Computed values

With PBEsol, we obtain for InGe2Sb (#122) a bulk modulus of 49 GPa.
Calculations on Mn11Ge8 (#62) with r2SCAN yield a bulk modulus of 80 GPa.
Calculations on orthorhombic PtSi (Pnma) with r2SCAN yield a bulk modulus of 189 GPa.
With r2SCAN, we obtain for MgNi5As2 (#71) a bulk modulus of 148 GPa.